In-Ga-Zn oxide (amorphous, 4:2:3 metal atomic ratio), O atom (neighbours Ga at 1.83 Å (which has 3 O), Zn at 2.17 Å (4 O), In at 2.21 Å (5 O), In at 2.22 Å (6 O); 3.08 Å from the defect) at an O vacancy (charge +1; the missing O was bonded to 1 In, 1 Ga and 2 Zn; nearest metals Ga at 1.7 Å, Zn at 2.1 Å, Zn at 2.2 Å, In at 2.4 Å and Zn at 3.5 Å)
functional: r²SCAN
remark: a learned potential made the glass; this form is never the stable one in HSE06
net s spin on the atom (in its PAW sphere): 0.003 electrons
net p spin on the atom (in its PAW sphere): 0.056 electrons

Sc3TlB (No. 221), geometry optimized at the r²SCAN level
functional: HSE06 + Boltzmann transport with a constant mean free path
remark: not checked against measurements
transverse orbital magnetoresistance Δρ/ρ (averaged over three axes, with field times mean free path at 100 T nm): 0.36 %
transverse orbital magnetoresistance Δρ/ρ (averaged over three axes, with field times mean free path at 1000 T nm): 10 %
longitudinal orbital magnetoresistance Δρ/ρ (averaged over three axes, with field times mean free path at 100 T nm): 0.12 %
longitudinal orbital magnetoresistance Δρ/ρ (averaged over three axes, with field times mean free path at 1000 T nm): 3.8 %